Calculated properties

At the CCSD(T)//ωB97X-D3(BJ) level, gaseous ZnMe(OEt) (name: ethoxo(methyl)zinc) (remark: not checked against measurements) shows a vertical IP of 9.44 eV and an adiabatic ionisation energy of 9.08 eV. According to optB88-vdW//rev-vdW-DF2, the reaction Al(Me-amd)(CH3)* → Al(CH3)* + Me-amd* on Al/Co-terminated CoAl(110) (Me-amd: N,N'-dimethylacetamidinate) (remark: the same calculation in rev-vdW-DF2 missed its lab check) has a barrier height from the adsorbed reactant to the transition state of 0.21 eV. At the rev-vdW-DF2 level, the reaction Ru(C6H6)(chd)* → Ru(cyclo[CH2CHCHCHCHCH])(C6H6)* + H* on Ru(0001) precovered with 10.1 H per nm² (1.59 nm² cell, chd: 1,3-cyclohexadiene) (remark: this method missed its lab check on clean surfaces' barriers; the search may have missed a lower arrangement of the layer; any barrier to entering the layer is left out) shows a transition-state energy referenced to the vapor-phase reactant of -0.27 eV. At the DFT (PBEsol) level, Li2BaMg2Ge2 [No. 166] (structure optimized with r2SCAN) shows an average Fermi velocity of 4.07 ×10⁵ m/s.